With r2SCAN+rVV10, we obtain for the etch step *NH2 + *NH → *N + NH3(g) (NH3 forming from NH2 and a neighbouring NH; once the site has reacted with 3 HF) on bare ZrN(100) (1.36 nm² cell) (remark: not checked against measurements; a better way to the gas may need less; a higher saddle may lie on the way; its electronic state is in doubt; the initial surface may have a lower form; the saddle covers only a later part of the step) an overall barrier height with desorption, max(E_j − E_i) for state j after state i of 1.60 eV.
Calculations on the ligand transfer F* + SiCl4 → Cl* + SiFCl3, which hands Cl to a top In atom (originally bonded to 6 F; already with 1 Cl in place of as many F) on InF3(01-12) (1.17 nm² supercell) with rev-vdW-DF2//r2SCAN+rVV10 (remark: r2SCAN+rVV10 missed its lab check on barriers; a lower path may exist; other bonds change too; the product has a lower form) yield an overall barrier height with desorption, max(E_j − E_i) for state j after state i of 0.70 eV.
Calculations on inward diffusion of H at the Al/Ru-terminated RuAl(110) surface (1.3 H atoms/nm², from its most stable site on the surface to that up to 2.15 Å deep) with RPBE on rescaled rev-vdW-DF2 geometries (remark: not checked against measurements) yield an overall ΔE‡ (no ZPE correction) of 1.02 eV.
Calculations on inward diffusion of P at the Si-terminated NbSi2(10-12) surface (1.0 P atoms/nm², from its most stable site on the surface to that up to 2.15 Å deep) with RPBE on rescaled rev-vdW-DF2 geometries (remark: not checked against measurements; the saddle leads to a state with a displaced host atom) yield an overall ΔE‡ (no ZPE correction) of 3.66 eV.
With rev-vdW-DF2, we obtain for inward migration of atomic fluorine at the (111) surface of iridium (the most weakly bound atom of an adsorbed layer of 10.3 F atoms/nm² (6 per cell), with the others left on the surface, from its most stable site on the surface to that 2.15 to 4.3 Å deep) (remark: not checked against measurements; the saddle leads to a state with a displaced host atom) an overall ΔE‡ (no ZPE correction) of 6.20 eV.
With r2SCAN+rVV10, we obtain for the etch step (*Ge)GeBr3 + Br(g) → *Ge• + GeBr4(g) (Br• breaking the last Ge-Ge back bond; once the site has reacted with 2 HBr) on (2×1)-reconstructed Ge(100) carrying one H on every dimer atom (1.28 nm² supercell) (remark: this method missed its lab check on barriers; a barrierless path may exist; a structure isn't fully relaxed; its electronic state is in doubt; semilocal DFT tends to lower or remove radicals' barriers) an overall barrier height with desorption, max(E_j − E_i) for state j after state i of 0.46 eV.
Calculations on P diffusion into the Si/Ti-terminated Ti5Si3(0001) surface (2.1 P atoms/nm², from the lowest-energy site within 2.15 Å below the surface to the lowest-energy site at a depth of 2.15–4.3 Å) with r2SCAN+rVV10 on rescaled rev-vdW-DF2 geometries (remark: not checked against measurements; the slab may have a lower magnetic state) yield an overall ΔE‡ (no ZPE correction) of 3.67 eV.
Calculations on the reaction O-H* + Ti(NMe2)4 → O-Ti(NMe2)3* + HNMe2 (first ligand exchange) on hydroxylated rutile SnO2(110), with 4.7 terminal OH and 4.7 bridging OH per nm² (1.29 nm² cell) with r2SCAN+rVV10 (remark: this method missed its lab check on barriers; no saddle was found; sensitive to the slab's thickness; the barrier from the intact adsorbed state is unknown; the path ends above the lowest product, and the step's own rise may be far lower) yield an overall kinetic barrier for reaction and desorption (largest cumulative climb between any state and a later one) of 0.81 eV.
Calculations on the ligand transfer F* + SiF3Cl → Cl* + SiF4, which hands Cl to a top Ga atom (originally bonded to 3 F and 2 O) on fluorinated beta-Ga2O3(010), 11.6 F/nm² (1.37 nm² supercell) with r2SCAN+rVV10 (remark: this method missed its lab check on barriers; a more strongly bound state lies off this path; includes a rearrangement after desorption; the barrier may be largely the molecule's release from another site; the surface is metastable, as it has a lower form) yield an overall barrier height with desorption, max(E_j − E_i) for state j after state i of 0.47 eV.
With rev-vdW-DF2, we obtain for outward F diffusion at TaSi2(10-12) (Si-terminated) (least strongly bound atom of the F adlayer (4.9 nm⁻², 5 per cell), from its lowest-energy site within 2.15 Å below the surface to its lowest-energy adsorption site, other adatoms remaining on the surface) (remark: not checked against measurements; a host atom moved far off its site) an overall ΔE‡ (no ZPE correction) of 0.33 eV, a ZPE-corrected barrier minus uncorrected barrier of -0.01 eV and an attempt frequency at 300 °C of 4.9e+12 s⁻¹.
Calculations on the reaction O-H* + Ta(OEt)5 → O-Ta(OEt)4* + EtOH (first ligand exchange) on hydroxylated α-Al2O3(0001) surface bearing 15.3 bridging OH per nm² (cell area 1.37 nm²) with rev-vdW-DF2//r2SCAN+rVV10 (remark: r2SCAN+rVV10 missed its lab check on barriers; the path ends above the lowest product, and the step's own rise may be far lower) yield an overall kinetic barrier (largest E_later − E_earlier over all pairs of states, counting desorption) of 1.52 eV.
Calculations on the ligand transfer F* + BCl3 → Cl* + BFCl2, which hands Cl to a top Hf atom (originally bonded to 6 F) on amorphous HfOF2 (1.39 nm² supercell) with r2SCAN+rVV10 (remark: this method missed its lab check on barriers; a lower path may exist; a more strongly bound state lies off this path; one site of one small amorphous model; the barrier may be largely the molecule's release from another site) yield an overall barrier height with desorption, max(E_j − E_i) for state j after state i of 0.54 eV.